HSE06 run on Ta3W2Ru (P3m1, #156) (remark: doubtful: it includes the strain energy of another functional's geometry) finished: ΔHf = -0.16 eV per atom
MVS run on TiGeSi2O8 (Immm, #71), +1.6% biaxial strain in the (001) plane, other dimensions held finished: calculated bandgap = 2.17 eV
mBEEF run on ordered HfSe0.75S1.25 (P3m1, #156) finished: calculated bandgap = 1.20 eV
rigid-ion Morse (force field) run on MgSiO3 post-perovskite, -1% uniaxial strain along [010] finished: strain energy = 0.947 meV per atom, tension-positive uniaxial stress = -3.528 GPa
r2SCAN run on CdAg2SnTe4 (I-42m, #121), on the lattice of CuAg2SnTe4 finished: mean nearest-neighbour distance = 2.706 Å, average distance from the Cd site to its 4 nearest neighbors = 2.764 Å
LDA run on ZnMnO3 (R-3) finished: calculated bandgap = 1.20 eV
r²SCAN+D3(BJ)-ATM run on Zn4Te3Se (P-43m) finished: volume = 26.7 Å3/atom
PBEsol run on Pb4S2SeTe (R3m, #160) finished: volume = 28.1 Å3/atom
LDA run on Ru2Cu2Co (Immm, #71) finished: density of states within about 0.2 eV of the Fermi energy = 1.288 states/eV per atom, spin polarization near the Fermi level = -11.19 %, largest atomic spin magnetic moment = 0.810 μ_B
LDA run on Zr4PdAg (Cmmm, #65) finished: calculated bandgap = 0.00 eV
WC run on ZrRhNiCu (Pmmm, #47), +4.5% uniaxial strain along [001], other dimensions held finished: density of states within about 0.2 eV of the Fermi energy = 0.239 states/eV per atom, Fermi-surface average of vF = 3.486 10⁵ m/s
HSE06 run on GaAlNP (R3m) finished: lowest zone-center optical phonon frequency (negative if imaginary) = 74.57 cm-1
PBEsol run on CsMgBeBr5 (P1, #1), on the lattice of CsMgBeCl5 finished: lowest zone-center optical phonon frequency (negative if imaginary) = 41.53 cm-1
PBEsol run on Ba2AuP (Fm-3m) finished: ΔHf = -0.86 eV per atom
r2SCAN run on KTaAs2 (I-42d, #122) finished: lowest zone-center optical phonon frequency (negative if imaginary) = 23.98 cm-1
r2SCAN run on TlGeGaF6 (P3, #143) (remark: without LO-TO splitting) finished: highest-frequency Γ mode without LO–TO splitting = 583 cm-1